Calculated properties

* Si•(O₂Si) dangling bond near the Si(001)/SiO2 boundary in interface model 2, 0.9 Å into the amorphous SiO2 from interface 1, total charge 0, reaction: Si• + HCl → Si-Cl + H: HISS (remark: one path at one site in one model; not checked against measurements) energy of the initial state with respect to the neutral dangling bond plus free HCl 0.01 eV, final-state energy relative to the isolated neutral dangling bond and gas-phase HCl 0.18 eV, reaction energy at infinite separation of reactants and products 0.16 eV
* unsaturated Si bond (backing atoms Ge, Ge, O) in the vicinity of the boundary between HfO2/SiO2 and Si0.75Ge0.25(001) constrained to the Si in-plane lattice parameter, 0.4 Å into the Si0.75Ge0.25 from interface 4, the lower (001) face of Si0.75Ge0.25 against SiO2, total charge 0, reaction: Si• + HCl → Si-Cl + H: r2SCAN+rVV10 (remark: one path at one site in one model; the released atom ends up bonded, not free; not checked against measurements) energy of the initial state with respect to the neutral dangling bond plus free HCl -0.82 eV, TS energy referenced to the separated reactants, neutral dangling bond and gas-phase HCl 0.01 eV, reaction energy at infinite separation of reactants and products -0.10 eV
* a Ga dangling bond (backed by three N) near the interface of SiO2 on the polar faces of Al0.25Ga0.75N, 0.6 Å into the Al0.25Ga0.75N from interface 1, the metal face, (0001), of Al0.25Ga0.75N against SiO2, total charge 0, reaction: Ga• + HCl → Ga-Cl + H: RPBE (remark: one path at one site in one model; the released atom ends up bonded, not free; an end point may not be fully relaxed; may include a change elsewhere in the stack; the path dips below its start; not checked against measurements) energy of the initial state with respect to the neutral dangling bond plus free HCl 1.19 eV
* Si dangling bond with mixed back-bonding (two C, one N) near nitrided-SiO2-covered 4H-SiC(11-20), 0.6 Å into the 4H-SiC from interface 1, total charge 0, reaction: Si• + HCl → Si-Cl + H: HISS (remark: one path at one site in one model; the start is hardly a minimum; the reactants have a lower arrangement; not checked against measurements) energy of the initial state with respect to the neutral dangling bond plus free HCl 0.92 eV
* SiO2 on biaxially strained Si0.75Ge0.25(001) (in-plane lattice constant of Si), Si dangling bond (backed by two Si and one Ge, a model of the Pb1 centre) near the interface, 1.0 Å into the Si0.75Ge0.25 from interface 1, total charge 0, reaction: Si• + HCl → Si-Cl + H: r2SCAN meta-GGA (remark: one path at one site in one model; not checked against measurements) energy of the initial state with respect to the neutral dangling bond plus free HCl -0.02 eV, final-state energy relative to the isolated neutral dangling bond and gas-phase HCl 1.31 eV, reaction energy at infinite separation of reactants and products 1.40 eV
* Si DB backed by three O atoms near the Si0.5Ge0.5(001)/SiO2 interface, Si0.5Ge0.5 strained to Si, 3.6 Å into the amorphous SiO2 from interface 2, total charge 0, reaction: Si• + HCl → Si-Cl + H: r2SCAN meta-GGA (remark: one path at one site in one model; an end point may not be fully relaxed; not checked against measurements) energy of the initial state with respect to the neutral dangling bond plus free HCl -0.09 eV, TS energy referenced to the separated reactants, neutral dangling bond and gas-phase HCl 0.27 eV, final-state energy relative to the isolated neutral dangling bond and gas-phase HCl -0.46 eV, reaction energy at infinite separation of reactants and products -0.43 eV
* •Ge≡O3 defect near the GeO2/Ge(001) interface, 3.7 Å into the amorphous GeO2 from interface 2, total charge 0, reaction: Ge• + HCl → Ge-Cl + H: r2SCAN meta-GGA (remark: one path at one site in one model; the released atom ends up bonded, not free; an end point may not be fully relaxed; the path dips below its start; not checked against measurements) energy of the initial state with respect to the neutral dangling bond plus free HCl -0.22 eV
* unsaturated bond on a Si atom bonded to three other Si atoms, close to the interface of HfO2 on Si(001), 0.7 Å into the Si from interface 2, the lower (001) face of Si against HfO2, total charge 0, reaction: Si• + HCl → Si-Cl + H: LC-ωPBE (remark: one path at one site in one model; the bonds that change differ from those named; the released atom ends up bonded, not free; an end point may not be fully relaxed; not checked against measurements) energy of the initial state with respect to the neutral dangling bond plus free HCl 0.48 eV, TS energy referenced to the separated reactants, neutral dangling bond and gas-phase HCl 0.70 eV, reaction energy at infinite separation of reactants and products 0.15 eV